DFT results

crystal  symmetry  system  method  result
MgO  -  interstitial Zn (Zn_i), charge +2  r2SCAN  Zn–O interatomic distance (4 closest O neighbours) 1.88 Å; Zn–O stretching force constant for the 4 nearest O neighbors 12.8 eV/Å²; Zn–Mg interatomic distance (4 closest Mg neighbours) 2.26 Å; Zn–Mg stretching force constant for the 4 nearest Mg neighbors 8.8 eV/Å²
wurtzite BeO  P63mc  Zn on Be's site, charge -2  HSE06  Zn–O interatomic distance (2 closest O neighbours) 1.95 Å; Zn–O stretching force constant for the 2 nearest O neighbors 8.8 eV/Å²; distance between Zn and its 3rd closest O neighbor 2.04 Å; Zn–O stretching force constant for the 3rd nearest O atom 5.7 eV/Å²; nearest-neighbor Zn–Be distance 2.11 Å; radial force constant of the shortest Zn–Be pair 7.6 eV/Å²